First-principles data

Stillinger-Weber (force field) predicts that HgCd4STe4 in Cm has a shear modulus (VRH average) of 20.97 GPa, a Young's modulus E in the Hill approximation of 54.58 GPa, an isotropic Poisson ratio (VRH) of 0.302, a longitudinal sound speed in the polycrystalline material of 3.450 km s⁻¹, a polycrystalline shear wave velocity of 1.839 km s⁻¹ and a Debye characteristic temperature from elastic data of 192.8 K. PET-OMat-S (machine-learned potential) gives the Sr-Mg-Ag compound SrMg2Ag2 in I4/mmm a shear modulus (VRH average) of 14.05 GPa, a Young's modulus E in the Hill approximation of 37.44 GPa, a second-order elastic constant C11 of 45.99 GPa, a second-order elastic constant C12 of 29.59 GPa, a second-order elastic constant C13 of 32.63 GPa and a second-order elastic constant C33 of 58.37 GPa. PET-OMAD-S (machine-learned potential) gives the scandium indium nitride ScIn3N4 in Pm-3m a shear modulus (VRH average) of 107.9 GPa, a Young's modulus E in the Hill approximation of 270.5 GPa, a second-order elastic constant C11 of 299.6 GPa, a second-order elastic constant C12 of 124.7 GPa, a second-order elastic constant C44 of 124.1 GPa and an isotropic Poisson ratio (VRH) of 0.254. MACE-MPA-0 (machine-learned potential) predicts that FeCu2Al4 in I4/mmm has a shear modulus (VRH average) of 65.48 GPa, a Young's modulus E in the Hill approximation of 167.2 GPa, an energy difference ΔE with respect to the R3m phase of -15.96 meV atom⁻¹, an isotropic Poisson ratio (VRH) of 0.277, a longitudinal sound speed in the polycrystalline material of 6.538 km s⁻¹ and a polycrystalline shear wave velocity of 3.633 km s⁻¹. PET-OMAD-S (machine-learned potential) predicts that Sn3SeTe2 in P-3m1 has a shear modulus (VRH average) of 22.54 GPa, a Young's modulus E in the Hill approximation of 58.20 GPa, an isotropic Poisson ratio (VRH) of 0.291, a longitudinal sound speed in the polycrystalline material of 3.426 km s⁻¹, a polycrystalline shear wave velocity of 1.861 km s⁻¹ and a Debye characteristic temperature from elastic data of 200.4 K. MACE-MPA-0 (machine-learned potential) predicts that the W-V compound W5V3 in Cmmm has a shear modulus (VRH average) of 95.96 GPa, a Young's modulus E in the Hill approximation of 261.3 GPa, an isotropic Poisson ratio (VRH) of 0.361, a longitudinal sound speed in the polycrystalline material of 5.483 km s⁻¹, a polycrystalline shear wave velocity of 2.555 km s⁻¹ and a Debye characteristic temperature from elastic data of 346.3 K. PBEsol predicts that the lanthanum copper titanium sulfide La3CuTiS7 in P6_3 has a shear modulus (VRH average) of 30.81 GPa, a Young's modulus E in the Hill approximation of 80.01 GPa, a second-order elastic constant C11 of 112.2 GPa, a second-order elastic constant C12 of 40.55 GPa and a second-order elastic constant C13 of 49.86 GPa. PET-OMat-S (machine-learned potential) predicts that Ir2Fe2TiZrSi2 in P-4m2 has a shear modulus (VRH average) of 69.46 GPa, a Young's modulus E in the Hill approximation of 189.0 GPa, a second-order elastic constant C11 of 280.0 GPa, a second-order elastic constant C12 of 199.7 GPa, a second-order elastic constant C13 of 191.8 GPa and a second-order elastic constant C33 of 309.3 GPa.